DFT results

Ru(0001)-(2×2) with 0.25 ML of O in hcp sites, Cl atom (in Cl4W; bonded to W, and to 2 Ru of the surface; Cl-W 2.75 Å, Cl-surface Ru 2.52 Å) of reacted WCl6 (split into Cl4W (on O and Ru) and 2 × Cl (on Ru)), coverage = 0.99/nm2
functional: r2SCAN ΔSCF on r2SCAN+rVV10 geometries
remark: not checked against measurements; other products may be lower
Cl 2p3/2 binding energy shift relative to Cl bonded to W in gas-phase WCl6 (work function of the adsorbate-free surface added): -2.05 eV
Cl 2p3/2 BE shift, initial-state part (adsorbate-free surface WF added, reference: Cl bonded to W in gas-phase WCl6): 0.24 eV
electronic relaxation part of the work-function-corrected chlorine 2p3/2 XPS shift vs. Cl attached to W in WCl6 vapour (Φ of the adsorbate-free surface added): -2.29 eV

bare (110)-oriented tungsten surface, Cl atom (bonded to Si; one of 2 alike) of intact adsorbed Si2Cl6, coverage = 0.88/nm2
functional: PBEsol ΔSCF on r2SCAN+rVV10 geometries
remark: not checked against measurements; at best metastable, as a reacted form is lower; a charge-transfer final state, so the main line may lie higher
Cl 2p3/2 binding energy shift relative to Cl bonded to Si in gas-phase Si2Cl6 (work function of the adsorbate-free surface added): -1.06 eV

clean (100) surface of germanium with p(2×2) ordering of buckled dimers, Cl atom (in Cl2P; bonded to P; one of 2 alike) of reacted PCl3 (split into Cl2P (on Ge) and Cl (on Ge)), coverage = 0.78/nm2
functional: PBEsol ΔSCF on r2SCAN+rVV10 geometries
remark: not checked against measurements; other products may be lower; less sure, as electrons probably drifted into a level that the hole pulls down
Cl 2p3/2 binding energy shift relative to Cl bonded to P in gas-phase PCl3: -2.26 eV

bare NiSi(010), in the setting Pnma, whose b is the shortest axis, Cl atom (bonded to Ge, and to Ni of the surface; one of 2 alike) of intact adsorbed GeCl4, coverage 0.89 per nm²
functional: RPBE ΔSCF on r2SCAN+rVV10 geometries
remark: not checked against measurements; the thin slab distorts; the surface is metastable, as it has a lower form; partly dissociated, with a bond stretched by over 18%; at best metastable, as a reacted form is lower
Cl 2p3/2 binding energy shift relative to Cl bonded to Ge in gas-phase GeCl4 (work function of the adsorbate-free surface added): -3.93 eV

hydroxylated wz-ZnO(0001) (5.6 μ-OH nm⁻²), Cl atom (bonded to B, and to Zn of the surface; one of 2 alike) of intact adsorbed BCl3, coverage = 0.92/nm2
functional: HSE06 ΔSCF on r2SCAN+rVV10 geometries
remark: not checked against measurements; the slab has an unscreened polarization field; at best metastable, as a reacted form is lower; a bond of the surface opens
Cl 2p3/2 binding energy shift relative to Cl bonded to B in gas-phase BCl3: -5.24 eV

hydroxylated monoclinic ZrO2(001), with 7.5 bridging OH per nm², Cl atom (in CH3AlCl; bonded to Al, and to Zr of the surface; accepting an H bond from O) of the adsorbed product of the step O-H* + AlMe2Cl → O-AlMeCl* + CH4, coverage 0.93 per nm²
functional: PBEsol ΔSCF on r2SCAN+rVV10 geometries
remark: not checked against measurements; the product may have lower forms
Cl 2p3/2 chemical shift referenced to Cl bonded to Al in gas-phase DMAC (dimethylaluminum chloride): -1.93 eV

bare AlN(10-10), Cl atom (in Cl3Si; bonded to Si, and to Al of the surface; Cl-Si 2.24 Å, Cl-surface Al 2.34 Å) of the adsorbed product of the step Si2Cl6 → SiCl3* + SiCl3* (SiCl3 = trichlorosilyl), coverage 1.08 per nm²
functional: r2SCAN ΔSCF on r2SCAN+rVV10 geometries
remark: not checked against measurements; the product may have lower forms
Cl 2p3/2 binding energy shift relative to Cl bonded to Si in gas-phase Si2Cl6: -1.66 eV
Cl 2p3/2 CLS in the initial-state approximation, relative to Cl bonded to Si in isolated Si2Cl6 molecules: -0.16 eV
final-state term of ΔBE(Cl 2p3/2) vs. gas-phase Si2Cl6 (reference Cl bonded to Si): -1.50 eV

bare Cu(111), Cl atom (in Cl4Ta; bonded to Ta) of the adsorbed product of the step TaCl5 → TaCl4* + Cl*, coverage 1.14 per nm²
functional: PBEsol ΔSCF on r2SCAN+rVV10 geometries
remark: not checked against measurements; the product may have lower forms
ΔEB(Cl 2p3/2) + Φ(adsorbate-free surface), relative to the average over 5 Cl bonded to Ta in gaseous TaCl5: -2.35 eV

HfO2(-111) (monoclinic, clean surface), Cl atom (in CH3Cl2Si; bonded to Si, and to Hf of the surface; one of 2 alike) of reacted SiMeCl3 (split into CH3Cl2Si (on Hf and O) and Cl (on Hf)), coverage = 0.76/nm2
functional: HSE06 ΔSCF on r2SCAN+rVV10 geometries
remark: not checked against measurements; other products may be lower
core-level Cl 2p3/2 binding-energy shift (relative to Cl bonded to Si in gaseous SiMeCl3): -0.68 eV

silanol-terminated SiO2 (α-cristobalite, (101) face) with 4.9 single ≡Si–OH sites per nm², Cl atom (in ClH3NSi; bonded to Si) of the adsorbed product of the step O-SiHCl2* + NH3 → O-SiHCl(NH2)* + HCl (earlier: SiHCl3 binds at O-H and loses Cl as HCl), coverage = 0.61/nm2
functional: HSE06 ΔSCF on r2SCAN+rVV10 geometries
remark: not checked against measurements; the product may have lower forms
Cl 2p3/2 binding energy shift relative to Cl bonded to Si in gas-phase SiHCl3: -0.60 eV

pristine TiN(100), Cl atom (bonded to Ti of the surface; one of 2 alike) of intact adsorbed SOCl2, coverage = 0.86/nm2
functional: PBEsol ΔSCF on r2SCAN+rVV10 geometries
remark: not checked against measurements; partly dissociated, with a bond stretched by over 18%; at best metastable, as a reacted form is lower
Cl 2p3/2 binding energy shift relative to Cl bonded to S in gas-phase SOCl2 (work function of the adsorbate-free surface added): -5.24 eV

bare β-Si3N4(0001), Cl atom (in Cl2HSi; bonded to Si, and to Si of the surface) of reacted SiHCl3 (split into Cl2HSi (on N and Si) and Cl (on Si)), coverage 0.67 per nm²
functional: r2SCAN ΔSCF on r2SCAN+rVV10 geometries
remark: not checked against measurements; the surface is metastable, as it has a lower form; other products may be lower
Cl 2p3/2 binding energy shift relative to Cl bonded to Si in gas-phase SiHCl3: -0.09 eV
Cl 2p3/2 CLS in the initial-state approximation, relative to Cl bonded to Si in isolated SiHCl3 molecules: 1.61 eV
final-state term of ΔBE(Cl 2p3/2) vs. gas-phase SiHCl3 (reference Cl bonded to Si): -1.70 eV

Si0.5Ge0.5(100)-p(2×2) (clean, asymmetric-dimer model), Cl atom (bonded to Si; Cl-Si 2.11 Å; one of 4 alike) of intact adsorbed Si2Cl6, coverage = 0.82/nm2
functional: HSE06 ΔSCF on r2SCAN+rVV10 geometries
remark: not checked against measurements; one random arrangement of the alloy; at best metastable, as a reacted form is lower
Cl 2p3/2 binding energy shift relative to Cl bonded to Si in gas-phase Si2Cl6: -2.49 eV

Ir(111), with a quarter layer of O in fcc hollows (2×2), Cl atom (bonded to In) of intact adsorbed InCl3, coverage 0.98 per nm²
functional: r2SCAN ΔSCF on r2SCAN+rVV10 geometries
remark: not checked against measurements; partly dissociated, with a bond stretched by over 18%
Cl 2p3/2 binding energy shift relative to Cl bonded to In in gas-phase InCl3 (work function of the adsorbate-free surface added): -2.48 eV
Cl 2p3/2 BE shift, initial-state part (adsorbate-free surface WF added, reference: Cl bonded to In in gas-phase InCl3): -0.53 eV
electronic relaxation part of the work-function-corrected chlorine 2p3/2 XPS shift vs. Cl attached to In in InCl3 vapour (Φ of the adsorbate-free surface added): -1.95 eV

bare Pt(111), Cl atom (bonded to Mo, and to Pt of the surface; Cl-Mo 2.37 Å, Cl-surface Pt 2.53 Å) of intact adsorbed MoO2Cl2, coverage 0.94 per nm²
functional: PBEsol ΔSCF on r2SCAN+rVV10 geometries
remark: not checked against measurements; partly dissociated, with a bond stretched by over 18%
Cl 2p3/2 binding energy shift relative to Cl bonded to Mo in gas-phase MoO2Cl2 (work function of the adsorbate-free surface added): -2.49 eV

bare anatase TiO2(101), Cl atom (in ClH2Si; bonded to Si, and to Ti of the surface) of reacted SiH2Cl2 (split into ClH2Si (on O and Ti) and Cl (on Ti)), coverage 0.86 per nm²
functional: r2SCAN ΔSCF on r2SCAN+rVV10 geometries
remark: not checked against measurements; other products may be lower
Cl 2p3/2 binding energy shift relative to Cl bonded to Si in gas-phase SiH2Cl2: -1.45 eV
Cl 2p3/2 CLS in the initial-state approximation, relative to Cl bonded to Si in isolated SiH2Cl2 molecules: 0.12 eV
final-state term of ΔBE(Cl 2p3/2) vs. gas-phase SiH2Cl2 (reference Cl bonded to Si): -1.57 eV